DFT results

According to MS2, rhombohedral Ni-Ag compound NiAg (No. 166) ([0001] axis strained uniaxially by +0.5%) has a calculated electronic band gap of 0.00 eV.
According to DFT-LDA, delta-H3AlO3 (biaxial ε∥ = +2%, (001) plane) has a me* of 0.43 m0.
According to PET-OMAD-S (machine-learned potential), rhombohedral In2SbCl (No. 166) (under 2 GPa) has an atomic volume of 26.4 Å3/atom.
At the DFT (r2SCAN) level, delta-TaN (Fm-3m) shows a ⟨vF⟩ of 10.77 10⁵ m/s.
According to DFT-LDA, rhombohedral AsBN2 (No. 160) has a lowest zone-center optical phonon frequency (negative if imaginary) of 26.87 1/cm.
According to DFT (PBE), hexagonal dipraseodymium trioxide (biaxial ε∥ = +1%, (10-10) plane) has an average DOS within approximately ±0.2 eV of the Fermi level of 1.893 states/eV per atom, a spin polarization ratio near the Fermi energy of 100 %, a maximum spin magnetic moment on a single atom of 1.876 Bohr magnetons, a strain energy per atom of 1.014 meV per atom and a half-trace of the in-plane stress tensor (compression negative) of 1.070 GPa.
According to MACE-MPA-0 (machine-learned potential), HfZrN2O (Cm) has a heat of formation of -2.19 eV per atom.
According to DFT (PBEsol), Ga2O3 (R3m) has a calculated minimum vertical band gap of 1.939 eV. In the lab, Ga2O3 (β, C2/m) shows a smallest direct gap of 4.9 eV (ARPES).